{"formula": "amorphous oxide of In and Ga in the atomic ratio 3:1", "case": "O atom (neighbours In at 2.08 Å (which has 5 O), In at 2.08 Å (5 O), In at 2.13 Å (6 O)), defect-free, quenched sample 2, 1 eV broadening, energy scale calibrated to ZnO's measured peak", "xc": "r2SCAN with a full core hole", "remark": "not checked against measurements; a learned potential made the glass", "O K-edge absorption cross section at the 1st of 3 peaks [Mb]": 1.09, "cross section at the 2nd of 3 maxima in the O K-edge NEXAFS [Mb]": 0.64, "absolute height of the 3rd of 3 oxygen K-edge absorption peaks [Mb]": 0.49}
{"formula": "low-density a-InGaZnO4 model with ρ = 5.53 g·cm⁻³", "case": "O atom (neighbours Ga at 1.85 Å (which has 4 O), Zn at 1.87 Å (3 O), Zn at 1.97 Å (4 O)), defect-free, quenched sample 3, 1 eV broadening, energy scale calibrated to ZnO's measured peak", "xc": "LAK with a full core hole on r2SCAN geometries", "remark": "not checked against measurements; a learned potential made the glass", "O K-edge absorption cross section at the 1st of 3 peaks [Mb]": 1.17, "cross section at the 2nd of 3 maxima in the O K-edge NEXAFS [Mb]": 0.66, "absolute height of the 3rd of 3 oxygen K-edge absorption peaks [Mb]": 0.51}
{"formula": "amorphous In-Ga-Zn oxide (In:Ga:Zn = 4:2:3)", "case": "O atom (neighbours Zn at 2.05 Å (which has 4 O), In at 2.14 Å (5 O), In at 2.17 Å (6 O), In at 2.27 Å (5 O); 2.54 Å from the defect) at an O vacancy (charge 0; the missing O was bonded to 3 In and 1 Zn; nearest metals In at 1.7 Å, In at 2.1 Å, Zn at 2.4 Å, In at 2.7 Å and Zn at 3.1 Å), 1 eV broadening, energy scale calibrated to ZnO's measured peak", "xc": "r2SCAN with a full core hole", "remark": "not checked against measurements; a learned potential made the glass; it may ionize in a larger cell", "O K-edge absorption cross section at the 1st of 3 peaks [Mb]": 1.06, "cross section at the 2nd of 3 maxima in the O K-edge NEXAFS [Mb]": 0.61, "absolute height of the 3rd of 3 oxygen K-edge absorption peaks [Mb]": 0.59}
{"formula": "amorphous phase of In-Ga-Zn-O with 10:1:1 cation stoichiometry", "case": "O atom (neighbours Ga at 1.86 Å (which has 4 O), In at 2.05 Å (5 O), In at 2.28 Å (6 O), In at 2.57 Å (6 O); 2.08 Å from the defect) at an O vacancy (charge +2; the missing O was bonded to 2 In and 1 Ga; nearest metals In at 2.0 Å, In at 2.2 Å, Ga at 2.3 Å, In at 3.6 Å and Zn at 3.8 Å), 1 eV broadening, energy scale calibrated to ZnO's measured peak", "xc": "LAK with a full core hole on r2SCAN geometries", "remark": "not checked against measurements; a learned potential made the glass; includes a lasting rearrangement of the glass", "O K-edge absorption cross section at the 1st of 3 peaks [Mb]": 0.95, "cross section at the 2nd of 3 maxima in the O K-edge NEXAFS [Mb]": 0.69, "absolute height of the 3rd of 3 oxygen K-edge absorption peaks [Mb]": 0.39}
{"formula": "amorphous phase of In-Ga-Zn-O with 5:1:3 cation stoichiometry", "case": "O atom (neighbours Ga at 1.97 Å (which has 6 O), In at 2.10 Å (6 O), In at 2.11 Å (6 O), In at 2.40 Å (5 O)), defect-free, quenched sample 4, 1 eV broadening, energy scale calibrated to ZnO's measured peak", "xc": "r2SCAN with a full core hole", "remark": "not checked against measurements; a learned potential made the glass", "O K-edge absorption cross section at the 1st of 2 peaks [Mb]": 1.09, "cross section at the 2nd of 2 maxima in the O K-edge NEXAFS [Mb]": 0.77}
{"formula": "amorphous phase of In-Ga-Zn-O with 2:1:2 cation stoichiometry", "case": "O atom (of a hydroxyl; neighbours In at 2.16 Å (which has 6 O), In at 2.31 Å (6 O); H at 0.969 Å; 0.97 Å from the defect) at interstitial H (charge +1; as a hydroxyl; nearest metals In at 2.6 Å, In at 2.7 Å, Zn at 2.7 Å, Zn at 2.8 Å and Zn at 3.0 Å), 1 eV broadening, energy scale calibrated to ZnO's measured peak", "xc": "LAK with a full core hole on r2SCAN geometries", "remark": "not checked against measurements; a learned potential made the glass", "O K-edge absorption cross section at the 1st of 3 peaks [Mb]": 1.45, "cross section at the 2nd of 3 maxima in the O K-edge NEXAFS [Mb]": 0.77, "absolute height of the 3rd of 3 oxygen K-edge absorption peaks [Mb]": 0.61}
{"formula": "amorphous phase of In-Ga-Zn-O with 1:1:4 cation stoichiometry", "case": "O atom (neighbours Ga at 1.94 Å (which has 5 O), Zn at 2.00 Å (4 O), Zn at 2.11 Å (5 O), In at 2.11 Å (5 O)), defect-free, quenched sample 1, 1 eV broadening, energy scale calibrated to ZnO's measured peak", "xc": "LAK with a full core hole on r2SCAN geometries", "remark": "not checked against measurements; a learned potential made the glass", "O K-edge absorption cross section at the 1st of 2 peaks [Mb]": 0.95, "cross section at the 2nd of 2 maxima in the O K-edge NEXAFS [Mb]": 0.79}
{"formula": "amorphous oxide of In and Ga in the atomic ratio 1:1", "case": "O atom (of a hydroxyl; neighbours In at 2.26 Å (which has 6 O), In at 2.28 Å (5 O), In at 2.33 Å (6 O); H at 0.980 Å; 0.98 Å from the defect) at interstitial H (charge +1; as a hydroxyl; nearest metals In at 2.7 Å, In at 2.7 Å, Ga at 2.8 Å, In at 2.8 Å and In at 2.9 Å), 1 eV broadening, energy scale calibrated to ZnO's measured peak", "xc": "LAK with a full core hole on r2SCAN geometries", "remark": "not checked against measurements; a learned potential made the glass; includes a lasting rearrangement of the glass", "O K-edge absorption cross section at the 1st of 2 peaks [Mb]": 1.11, "cross section at the 2nd of 2 maxima in the O K-edge NEXAFS [Mb]": 1.18}
{"formula": "amorphous phase of In-Ga-Zn-O with 3:1:1 cation stoichiometry", "case": "O atom (of a hydroxyl; neighbours In at 2.13 Å (which has 6 O), In at 2.18 Å (6 O), In at 2.25 Å (6 O); H at 0.975 Å; 0.98 Å from the defect) at interstitial H (charge +1; as a hydroxyl; nearest metals In at 2.4 Å, In at 2.5 Å, In at 2.6 Å, Ga at 3.1 Å and In at 3.1 Å), 1 eV broadening, energy scale calibrated to ZnO's measured peak", "xc": "LAK with a full core hole on r2SCAN geometries", "remark": "not checked against measurements; a learned potential made the glass", "O K-edge absorption cross section at the 1st of 2 peaks [Mb]": 1.73, "cross section at the 2nd of 2 maxima in the O K-edge NEXAFS [Mb]": 1.15}
{"formula": "non-crystalline In2O3", "case": "O atom (neighbours In at 2.08 Å (which has 4 O), In at 2.19 Å (4 O), In at 2.24 Å (5 O), In at 2.29 Å (7 O); 2.55 Å from the defect) at an O vacancy (charge 0; the missing O was bonded to 3 In; nearest metals In at 1.8 Å, In at 1.8 Å, In at 2.5 Å, In at 3.4 Å and In at 3.7 Å), 1 eV broadening, energy scale calibrated to ZnO's measured peak", "xc": "r2SCAN with half a core hole", "remark": "not checked against measurements; a learned potential made the glass", "O K-edge absorption cross section at the 1st of 4 peaks [Mb]": 1.20, "cross section at the 2nd of 4 maxima in the O K-edge NEXAFS [Mb]": 0.87, "absolute height of the 3rd of 4 oxygen K-edge absorption peaks [Mb]": 0.72, "maximum cross-section of the 4th of 4 peaks in the O K-edge absorption spectrum [Mb]": 0.55}
{"formula": "amorphous phase of In-Ga-Zn-O with 2:1:1 cation stoichiometry", "case": "O atom (neighbours In at 2.05 Å (which has 4 O), Zn at 2.10 Å (5 O), In at 2.24 Å (6 O), In at 2.29 Å (6 O)), defect-free, quenched sample 3, 1 eV broadening, energy scale calibrated to ZnO's measured peak", "xc": "r2SCAN with a full core hole", "remark": "not checked against measurements; a learned potential made the glass", "O K-edge absorption cross section at the 1st of 2 peaks [Mb]": 1.03, "cross section at the 2nd of 2 maxima in the O K-edge NEXAFS [Mb]": 0.73}
{"formula": "amorphous phase of In-Ga-Zn-O with 1:2:1 cation stoichiometry", "case": "O atom (neighbours Ga at 1.83 Å (which has 5 O), Zn at 1.86 Å (4 O), Zn at 2.00 Å (5 O)), defect-free, quenched sample 4, 1 eV broadening, energy scale calibrated to ZnO's measured peak", "xc": "LAK with a full core hole on r2SCAN geometries", "remark": "not checked against measurements; a learned potential made the glass", "O K-edge absorption cross section at the 1st of 2 peaks [Mb]": 1.04, "cross section at the 2nd of 2 maxima in the O K-edge NEXAFS [Mb]": 0.52}
{"formula": "amorphous phase of In-Ga-Zn-O with 3:1:2 cation stoichiometry", "case": "O atom (neighbours Zn at 1.88 Å (which has 4 O), Zn at 1.91 Å (4 O), In at 2.14 Å (6 O)), defect-free, quenched sample 2, 1 eV broadening, energy scale calibrated to ZnO's measured peak", "xc": "LAK with a full core hole on r2SCAN geometries", "remark": "not checked against measurements; a learned potential made the glass", "O K-edge absorption cross section at the 1st of 3 peaks [Mb]": 1.08, "cross section at the 2nd of 3 maxima in the O K-edge NEXAFS [Mb]": 0.56, "absolute height of the 3rd of 3 oxygen K-edge absorption peaks [Mb]": 0.43}
{"formula": "amorphous In-Ga-Zn oxide (In:Ga:Zn = 2:2:1)", "case": "O atom (of a hydroxyl; neighbours Ga at 1.99 Å (which has 4 O), In at 2.24 Å (6 O), In at 2.25 Å (6 O); H at 0.988 Å; 0.99 Å from the defect) at interstitial H (charge +1; as a hydroxyl; nearest metals In at 2.6 Å, Ga at 2.6 Å, In at 2.7 Å, Ga at 2.7 Å and Ga at 3.0 Å), 1 eV broadening, energy scale calibrated to ZnO's measured peak", "xc": "LAK with a full core hole on r2SCAN geometries", "remark": "not checked against measurements; a learned potential made the glass", "O K-edge absorption cross section at the 1st of 2 peaks [Mb]": 1.26, "cross section at the 2nd of 2 maxima in the O K-edge NEXAFS [Mb]": 1.03}
{"formula": "amorphous phase of In-Ga-Zn-O with 1:1:2 cation stoichiometry", "case": "O atom (neighbours Ga at 1.89 Å (which has 3 O), Zn at 1.98 Å (4 O), Zn at 2.07 Å (4 O), In at 2.27 Å (6 O); 2.43 Å from the defect) at an O vacancy (charge 0; the missing O was bonded to 2 Ga and 1 Zn; nearest metals Ga at 1.4 Å, Ga at 1.4 Å, Zn at 2.1 Å, In at 3.1 Å and Zn at 3.2 Å), 1 eV broadening, energy scale calibrated to ZnO's measured peak", "xc": "r2SCAN with half a core hole", "remark": "not checked against measurements; a learned potential made the glass", "O K-edge absorption cross section at the 1st of 3 peaks [Mb]": 1.00, "cross section at the 2nd of 3 maxima in the O K-edge NEXAFS [Mb]": 0.99, "absolute height of the 3rd of 3 oxygen K-edge absorption peaks [Mb]": 0.57}
{"formula": "amorphous oxide of In and Zn in the atomic ratio 1:1", "case": "O atom (neighbours In at 2.10 Å (which has 6 O), In at 2.18 Å (5 O), In at 2.20 Å (6 O), In at 2.22 Å (6 O)), defect-free, quenched sample 1, 1 eV broadening, energy scale calibrated to ZnO's measured peak", "xc": "r2SCAN with a full core hole", "remark": "not checked against measurements; a learned potential made the glass", "O K-edge absorption cross section at the 1st of 2 peaks [Mb]": 0.88, "cross section at the 2nd of 2 maxima in the O K-edge NEXAFS [Mb]": 1.05}
{"formula": "amorphous phase of In-Ga-Zn-O with 1:3:6 cation stoichiometry", "case": "O atom (neighbours Zn at 1.95 Å (which has 4 O), Zn at 1.97 Å (4 O), In at 2.03 Å (6 O)), defect-free, quenched sample 4, 1 eV broadening, energy scale calibrated to ZnO's measured peak", "xc": "r2SCAN with a full core hole", "remark": "not checked against measurements; a learned potential made the glass", "O K-edge absorption cross section at the 1st of 4 peaks [Mb]": 0.88, "cross section at the 2nd of 4 maxima in the O K-edge NEXAFS [Mb]": 0.71, "absolute height of the 3rd of 4 oxygen K-edge absorption peaks [Mb]": 0.64, "maximum cross-section of the 4th of 4 peaks in the O K-edge absorption spectrum [Mb]": 0.47}